1. LuAlO3 (001) surface (space group #62), t_film = 5.1 Å: DFT (PBEsol) ionisation energy 5.82 eV
2. RuRh, slab model of the (10-11) surface, thickness ≈ 9 Å, indexed as {20-21} in the underlying hexagonal cell, Ni substituted for the outermost Rh: DFT (PBEsol) ⟨d_NN⟩ 2.512 Å, z_max − z_min of the atomic positions 8.281 Å, separation between a replacement atom and the closest atom in the rest of the thin film 2.436 Å